InGaB2N4 (#1)
functional: DFT-PBEsol
calculated minimum direct band gap: 1.825 eV